Simulation summary

Formula & Symmetry & Case & Method & Volume [Å³ per atom] \\
\hline
Cu2CdGeTe4 & I-42m & +1.6% uniaxial strain along [001] & r2SCAN+D3(BJ)-ATM & 28 \\